La4Mn2FeCoSn4 (space group I-42m) | GGA-PBE (remark: doubtful: the cell and its end members may not have kept one structure) | alloy formation enthalpy from the P-4m2 parent compounds La2MnCoSn2 and La2MnFeSn2: -2.810 meV per atom